Computed values

We ran r²SCAN on CuHg2GaTeS3 (space group Cm) and found that its Γ-point frequency of the computational cell's topmost phonon branch is 318.6 cm-1 and its energy relative to the composition-weighted average of CuHg2GaTe4 and CuHg2GaS4 in their I-42m forms is 24.56 meV/atom.
When BeCdSe2 (space group Pna21, #33) is calculated with GGA-PBEsol, the Γ-point frequency of the computational cell's topmost phonon branch is 507.8 cm-1.
When Si3P4 (space group Fd-3m, #227) is calculated with MACE-MPA-0 (machine-learned potential), the Γ-point frequency of the computational cell's topmost phonon branch is 445.0 cm-1.
We ran GGA-PBEsol on K2YBiSe2S2 (space group P2/m) and found that its Γ-point frequency of the computational cell's topmost phonon branch is 236.7 cm-1 and its energy relative to the composition-weighted average of K2YBiS4 and K2YBiSe4 in their P2/m forms is 4.73 meV/atom.
We ran PET-OMat-S (machine-learned potential) on HfZrVNi (space group P4mm, #99) and found that its Γ-point frequency of the computational cell's topmost phonon branch is 228.3 cm-1.
When ordered Zn0.25Hg0.75S (space group Amm2, #38) is calculated with r²SCAN, the Γ-point frequency of the computational cell's topmost phonon branch is 311.3 cm-1 and the energy relative to the composition-weighted average of ZnS and HgS in their P42/mnm forms is 21.35 meV/atom.
We ran r²SCAN on Sr5CaGeO8 (space group Immm) and found that its Γ-point frequency of the computational cell's topmost phonon branch is 503.1 cm-1 and its energy relative to the composition-weighted average of Ca6GeO8 and Sr6GeO8 in their Fm-3m forms is 14.02 meV/atom.
When TlCu3S2 (space group C2/m, #12) is calculated with GGA-PBEsol, the Γ-point frequency of the computational cell's topmost phonon branch is 331.9 cm-1.
We ran r²SCAN+D3(BJ)-ATM on Na3AlAsP (space group C2/m, #12) and found that its Γ-point frequency of the computational cell's topmost phonon branch is 394.5 cm-1 and its energy relative to the composition-weighted average of Na3AlAs2 and Na3AlP2 in their Ibam forms is 1.266 meV/atom.
When MgCd2Se2Te (space group Cm, #8) is calculated with GGA-PBEsol, the Γ-point frequency of the computational cell's topmost phonon branch is 276.5 cm-1.
We ran HSE06+D3 on silicon diselenide (SiSe2) (space group P21/c, #14) and found that its Γ-point frequency of the computational cell's topmost phonon branch is 495.9 cm-1.
We ran MACE-MPA-0 (machine-learned potential) on Ga4PN3 (space group Pm-3m, #221) and found that its Γ-point frequency of the computational cell's topmost phonon branch is 411.8 cm-1.